Zr3Te (I-4), (101) surface, outermost layer Te, subsurface Te and Zr by DFT-r2SCAN → work function 3.8 eV
HoPtAl (Pnma), (100) surface, ending in Ho over Al by DFT-r2SCAN → work function 2.8 eV
Magnéli phase V5O9 (P-1), (10-2) surface, outermost layer a half layer of O, subsurface 2 O and O by DFT-r2SCAN → work function 5.0 eV
TiFeSi (Amm2), (011) surface, outermost layer Ti, subsurface Si by DFT-r2SCAN → work function 4.0 eV
LaScPt2Si2 (P-3m1), (10-12) surface, outermost layer Si, subsurface Pt by DFT-r2SCAN → work function 3.9 eV
YRh3O6 (Cmmm), (110) surface, outermost layer 1.5 O (out of 2 O), subsurface YRh by DFT-r2SCAN → work function 5.4 eV
Ca4Pd4Si3 (C2/c), (100) surface, outermost layer CaSi, subsurface Pd by DFT-r2SCAN → work function 2.8 eV
Zr4N3 (C2/m), (100) surface, outermost layer N, subsurface 2 Zr by DFT-r2SCAN → work function 4.8 eV
Y2NiAs2 (P63/mmc), (0001) surface, outermost layer a half layer of Y, subsurface As by DFT-r2SCAN → work function 1.9 eV
MoRu3 (P-6m2), (10-11) surface, outermost layer Mo, subsurface Ru by DFT-r2SCAN → work function 4.6 eV
ScInTe2 (R3m), (01-12) surface, outermost layer a half layer of In, subsurface Te by r²SCAN+rVV10 → work function 4.2 eV
RuO2 (Pa-3), (110) surface, ending in O over Ru2O2 by DFT-r2SCAN → work function 5.0 eV [experimental value: RuO2 (P42/mnm): work function 4.8 eV]